Compound & Symmetry & System & Theory & Remark & ⁹⁵Mo quadrupolar coupling constant C$_{Q}$ [MHz] \\
\hline
tetragonal SrTiO$_{3}$ & I4/mcm & molybdenum dopant on a titanium site, charge -1, spin 3/2, about C4h symmetry, nucleus: Mo with 6 O at 2.02 Å, part of the defect and with the most spin & r2SCAN on HSE06 geometries & not checked against measurements; some of the distortion may be the host's own & -0.06 \\
alpha-Al$_{2}$O$_{3}$ & R$\bar{3}$c & molybdenum dopant on an aluminum site, charge -1, spin 1, about C3 symmetry, nucleus: Mo with 6 O at 2.10 to 2.12 Å, part of the defect and with the most spin & DD-PBE0 on HSE06 geometries & not checked against measurements & 6.49 \\